Formula & Case & Functional & Remark & Result \\
\hline
amorphous phase of In-Ga-Zn-O with 1:3:6 cation stoichiometry & Ga atom (bonded to 4 O; 2.50 Å from the defect) at interstitial H (charge +1; as a hydroxyl; nearest metals Zn at 2.4 Å, Ga at 2.4 Å, Ga at 2.5 Å, Ga at 2.5 Å and Zn at 2.6 Å) & DFT (r2SCAN) & such values missed their lab check; a learned potential made the glass; includes a lasting rearrangement of the glass & nuclear quadrupole coupling constant C_Q of ⁷¹Ga 22.7 MHz; asymmetry parameter η of the electric field gradient tensor 0.41 \\
low-density a-InGaZnO$_{4}$ (ρ = 5.53 g/cm³) & Ga atom (bonded to 4 O; 3.23 Å from the defect) at interstitial H (charge -1; as H on metal; nearest metals In at 1.9 Å, In at 2.0 Å, Zn at 2.2 Å, Ga at 3.2 Å and Zn at 3.3 Å) & HSE06 on r2SCAN geometries & such values missed their lab check; a learned potential made the glass; usually not the lowest form at this charge & nuclear quadrupole coupling constant C_Q of ⁷¹Ga -10.8 MHz \\
amorphous phase of In-Ga-Zn-O with 1:3:2 cation stoichiometry & Ga atom (bonded to 4 O at 1.81 to 1.92 Å), quenched, defect-free, sample ID 1 & LAK on r2SCAN geometries & such values missed their lab check; a learned potential made the glass & nuclear quadrupole coupling constant C_Q of ⁷¹Ga -14.5 MHz \\
amorphous phase of In-Ga-Zn-O with 1:4:1 cation stoichiometry & Ga atom (bonded to 5 O at 1.89 to 2.01 Å), quenched, defect-free, sample ID 2 & DFT (r2SCAN) & such values missed their lab check; a learned potential made the glass & nuclear quadrupole coupling constant C_Q of ⁷¹Ga -17.8 MHz; asymmetry parameter η of the electric field gradient tensor 0.49 \\
a-InGaO (In:Ga = 3:1) & Ga atom (bonded to 4 O at 1.83 to 1.87 Å), quenched, defect-free, sample ID 1 & r2SCAN with semicore states & such values missed their lab check; a learned potential made the glass & nuclear quadrupole coupling constant C_Q of ⁷¹Ga 25.1 MHz \\
amorphous phase of In-Ga-Zn-O with 3:1:1 cation stoichiometry & Ga atom (bonded to 4 O at 1.80 to 1.90 Å), quenched, defect-free, sample ID 3 & DFT (r2SCAN) & such values missed their lab check; a learned potential made the glass & nuclear quadrupole coupling constant C_Q of ⁷¹Ga -15.5 MHz; asymmetry parameter η of the electric field gradient tensor 0.70 \\
amorphous phase of In-Ga-Zn-O with 1:2:1 cation stoichiometry & Ga atom (bonded to 5 O and 1 H; to 5 O without the defect; 1.96 Å from the defect) at an O vacancy holding two H (charge 0; as two H on metals; the missing O was bonded to 1 Ga and 3 Zn; nearest metals Zn at 1.7 Å, Zn at 1.9 Å, Zn at 1.9 Å, Ga at 2.4 Å and In at 3.5 Å) & DFT (r2SCAN) & such values missed their lab check; a learned potential made the glass; includes a lasting rearrangement of the glass & nuclear quadrupole coupling constant C_Q of ⁷¹Ga 23.0 MHz; asymmetry parameter η of the electric field gradient tensor 0.44 \\
amorphous phase of In-Ga-Zn-O with 3:2:1 cation stoichiometry & Ga atom (neighbours O at 1.87, 1.91, 1.93 and 2.31 Å; H at 1.56 Å; nearest metal Ga at 2.97 Å; 1.56 Å from the defect) at interstitial H (charge -1; as H on metal; nearest metals Ga at 1.6 Å, In at 2.5 Å, In at 2.7 Å, Ga at 3.2 Å and Ga at 3.3 Å) & HSE06 on r2SCAN geometries & such values missed their lab check; a learned potential made the glass; usually not the lowest form at this charge; includes a lasting rearrangement of the glass & nuclear quadrupole coupling constant C_Q of ⁷¹Ga -21.1 MHz; asymmetry parameter η of the electric field gradient tensor 0.83 \\
Ga$_{2}$O$_{3}$ with an amorphous structure & Ga atom (bonded to 6 O; 3.28 Å from the defect) at an O vacancy holding two H (charge 0; as two H on metals; the missing O was bonded to 3 Ga; nearest metals Ga at 1.8 Å, Ga at 1.8 Å, Ga at 2.5 Å, Ga at 3.1 Å and Ga at 3.5 Å) & LAK on r2SCAN geometries & such values missed their lab check; a learned potential made the glass & nuclear quadrupole coupling constant C_Q of ⁷¹Ga 9.3 MHz \\
amorphous phase of In-Ga-Zn-O with 2:2:1 cation stoichiometry & Ga atom (bonded to 4 O at 1.80 to 1.88 Å) (the higher in coupling of 2 such), quenched, defect-free, sample ID 6 & LAK on r2SCAN geometries & such values missed their lab check; a learned potential made the glass & nuclear quadrupole coupling constant C_Q of ⁷¹Ga 19.2 MHz \\
a-InGaO (In:Ga = 1:5) & Ga atom (bonded to 5 O at 1.91 to 2.07 Å), quenched, defect-free, sample ID 1 & DFT (r2SCAN) & such values missed their lab check; a learned potential made the glass & nuclear quadrupole coupling constant C_Q of ⁷¹Ga 15.5 MHz; asymmetry parameter η of the electric field gradient tensor 0.25 \\
amorphous Ga-Zn oxide (Ga:Zn = 1:1) & Ga atom (bonded to 4 O; 2.14 Å from the defect) at an O vacancy (charge 0; the missing O was bonded to 2 Ga and 1 Zn; nearest metals Ga at 1.4 Å, Zn at 1.8 Å, Ga at 2.1 Å, Ga at 3.3 Å and Zn at 3.3 Å) & LAK on r2SCAN geometries & such values missed their lab check; a learned potential made the glass & nuclear quadrupole coupling constant C_Q of ⁷¹Ga 21.9 MHz \\